Computed values

the reaction Si2H6* → SiH3SiH2* + H* on Ru/Si-terminated CsCl-type RuSi(110) precovered with 7.2 Cl per nm², 0.97 nm² cell | rev-vdW-DF2 (remark: this method missed its lab check on clean surfaces' barriers; the surface itself rearranges; an adsorbate has partly split; the layer rearranges into a higher form than its reference, and a lower one may exist) | activation energy of the reverse reaction from the separately adsorbed products 0.41 eV
amorphous In-Ga-Zn-O (In:Ga:Zn = 2:3:1), In atom (with a share of the trapped electrons; neighbours O at 2.12, 2.18, 2.25 and 2.54 Å; nearest metal Zn at 3.33 Å; 2.82 Å from the defect) at interstitial H (charge -1; as a hydroxyl; nearest metals Ga at 2.3 Å, In at 2.7 Å, In at 2.8 Å, In at 3.1 Å and Ga at 3.2 Å) | r2SCAN (remark: such values missed their lab check, which had only other elements; a learned potential made the glass; it may ionize in a larger cell; metals trap two of the electrons, and in HSE06 such forms are almost never as stable as charge +1; the sign means little, as η is near 1) | ¹¹⁵In quadrupolar coupling constant C_Q 217 MHz | EFG asymmetry parameter η 0.95
amorphous Ga-Zn-O with Ga:Zn = 5:1, O atom (bonded to 2 Ga and 2 Zn; to 2 Ga and 1 Zn without the defect; 2.45 Å from the defect) at interstitial H (charge -1; as a hydroxyl; nearest metals Zn at 2.5 Å, Ga at 2.5 Å, Ga at 2.5 Å, Ga at 2.6 Å and Ga at 2.8 Å) | HSE06 on r²SCAN geometries (remark: such values missed their lab check; a learned potential made the glass; metals trap two of the electrons; includes a lasting rearrangement of the glass) | ¹⁷O quadrupole coupling C_Q (eQV_zz/h) -3.16 MHz
atomic N overlayer on Cu(100), 10.2 × 10¹⁴ N atoms/cm² | RPBE on rescaled rev-vdW-DF2 geometries (remark: the same calculation in rev-vdW-DF2 missed its lab check on pure metals; metastable, as a structure with two adatoms bonded lies lower) | mean E_ads per N from NH3(g) with release of 3/2 H2(g), negative for exothermic adsorption 2.33 eV
amorphous In-Ga-O with In:Ga = 1:1, In atom (with a share of the trapped electrons; neighbours O at 2.20, 2.27, 2.37 and 2.40 Å; nearest metal Ga at 3.19 Å; 1.95 Å from the defect) at an O vacancy (charge 0; the missing O was bonded to 2 In and 2 Ga; nearest metals In at 2.0 Å, Ga at 2.0 Å, Ga at 2.4 Å, In at 2.9 Å and In at 3.4 Å) | LAK on r²SCAN geometries (remark: such values missed their lab check, which had only other elements; a learned potential made the glass) | ¹¹⁵In quadrupolar coupling constant C_Q 165 MHz | EFG asymmetry parameter η 0.64
amorphous In-Ga-Zn oxide (In:Ga:Zn = 3:2:1), O atom (bonded to 3 In; 3.24 Å from the defect) at interstitial H (charge +1; as a hydroxyl; nearest metals In at 2.3 Å, In at 2.5 Å, In at 2.6 Å, Zn at 2.7 Å and In at 2.8 Å) | HSE06 on r²SCAN geometries (remark: such values missed their lab check; a learned potential made the glass) | ¹⁷O quadrupole coupling C_Q (eQV_zz/h) 5.47 MHz
surface reaction CH3CH2CCHCHCHCH_ads → CH3CH2CCHCCHCH_ads + H_ads on CoSi2(110), Co/Si termination | RPBE//rev-vdW-DF2 | transition-state energy relative to the adsorbed reactant 0.32 eV
V_O–N pair near the Al2SiO5/GaN(0001) heterointerface, GaN(0001)/a-Al2SiO5, Ga face, interface 1, distance 0.8 Å into a-Al2SiO5 | HSE06 (remark: one site in one model; shallow levels aren't counted) | stable charge state q at E_F = E_V (GaN) 2 e | stable charge state at the CBM of GaN -1 e
vapor-phase ligand metathesis of Ga(C2H5)(CH3)2 with Zn(C2H5)2 giving Ga(C2H5)2(CH3) and Zn(C2H5)(CH3) | PW6B95-D3(BJ) on a saddle from the learned potential OrbMol-v2 (remark: not checked against measurements; DFT didn't confirm this saddle) | electronic energy change from the separated reactants to the transition structure on the singlet potential energy surface -33.6 kJ/mol
W (space group Pm-3n), A15 structure, in tension along [100], other stresses relaxed | r2SCAN | spacing of the W-W neighbours stretched most by the load at 0% strain in tension 2.525 Å | spacing of the W-W neighbours stretched most by the load at 1% strain in tension 2.551 Å | spacing of the W-W neighbours stretched most by the load at 2.5% strain in tension 2.588 Å | spacing of the W-W neighbours stretched most by the load at 5% strain in tension 2.652 Å | spacing of the W-W neighbours stretched most by the load at 7.5% strain in tension 2.715 Å | spacing of the W-W neighbours stretched most by the load at 10% strain in tension 2.778 Å
zinc-blende GaP (space group #216), Ti replacing Ga (TiGa), charge 0, spin 1/2, about D2 symmetry, nucleus: P with 4 Ga at 2.36 Å, 5.95 Å from the atom with the most spin, mean of 4 alike | DD-PBE0 on HSE06 geometries | N↑ − N↓ in the atom's Voronoi cell 0.001 electrons
Ni at the fcc Rh Σ9 (114)[1-10] symmetric tilt GB, A = 1.23 nm² per solute | r2SCAN (remark: this method missed its lab check) | segregation energy at the preferred site with respect to the substitutional position in bulk Rh (negative = exothermic) -0.21 eV
(2×1)-reconstructed Si(100) surface with one Si–OH and one Si–H per dimer, all Si–OH on the same side of the row, C atom (in a molecule with no bond to the surface; bonded to 3 H and Si; one of 3 alike) of intact adsorbed SiMe3(OEt), coverage = 0.85/nm2 | r²SCAN+rVV10 (remark: the surface is metastable, as it has a lower form) | carbon–hydrogen bond length 1.09 Å | carbon–silicon bond length 1.86 Å | Δz above the uppermost heavy atom of the adsorbate-free surface 3.2 Å
cubic Y2O3 (space group #206), complex formed by a vacancy on the O sublattice and N replacing O (VO–NO), charge +2, spin 1/2, about C1 symmetry, nucleus: Y with 5 O at 2.22 to 2.34 Å and 1 N at 2.39 Å, 2.39 Å from the atom with the most spin | PBEsol on HSE06 geometries | N↑ − N↓ in the atom's Voronoi cell -0.002 electrons
interstitial O defect in the near-interface region of an amorphous HfO2/monolayer WSe2 stack, within amorphous HfO2, 6.8 Å off interface 2, attached to 3 Hf in charge state q = 0, to 3 Hf in charge state q = -2 | HISS (remark: one site in one model; one charge is only metastable; the defect moves or rebonds away from this site; its depth differs with its charge; the same calculation in HSE06 missed its lab check) | defect level (0/-2) above the valence band edge of monolayer WSe2 -0.81 eV
NbI5 adsorbed on Si-terminated NbSi2(10-12) precovered with 13.7 Si per nm², 1.53 nm² cell | optB88-vdW//rev-vdW-DF2 (remark: the same calculation in rev-vdW-DF2 missed its lab check on clean surfaces; the surface itself rearranges; the layer has a lower arrangement that the search missed) | adsorbate binding energy (negative = attractive) -2.65 eV